Calculated properties

Task: estimate the DFT-r2SCAN result for an interstitial O solute at the [1-10] Σ11 (113) symmetric tilt grain boundary in C1 CoSi₂ (most stable interstitial segregation site, A = 0.94 nm² per solute atom) (remark: not checked against measurements).
Answer: segregation energy from an interstitial site in bulk CoSi2 (negative if bound) -1.16 eV

Task: estimate the DFT-PBEsol result for the B interstitial at the coincidence-lattice interface between Si-terminated CoSi₂(111) and Ti(0001) (0.86 nm² of interface per solute atom, supercell with 7:12 surface cells, rotation angle 10.9°, in-plane strains in Ti of -2.2% and -2.2%) (remark: not checked against measurements; an idealized interface, with no sites tried inside the Ti; the partner has distorted; the interface was relaxed in a higher electronic state).
Answer: segregation energy from an interstitial site in bulk CoSi2 (negative if bound) (most stable site) -3.29 eV

Task: estimate the DFT-r2SCAN result for the N interstitial at the coincidence-lattice interface between Si-terminated CoSi₂(111) and Ru(0001) (site: most stable interstitial, area per solute: 0.86 nm², matched surface cells: 7:13, rotation: 5.2°, Ru strain: 2% and 2%) (remark: not checked against measurements; an idealized interface, with no sites tried inside the Ru).
Answer: segregation energy from an interstitial site in bulk CoSi2 (negative if bound) -0.92 eV

Task: estimate the DFT-PBEsol result for interstitial boron at the coincidence-lattice interface between Si-terminated CoSi₂(111) and Si-terminated 3C-SiC(111) (areal solute density 1/1.10 nm⁻², commensurate 9:13 surface cells, θ = 13.9°, ε(SiC) = 1.5%, 1.5%) (remark: not checked against measurements; an idealized interface, with no sites tried inside the SiC).
Answer: segregation energy from an interstitial site in bulk CoSi2 (negative if bound) (most stable site) -2.69 eV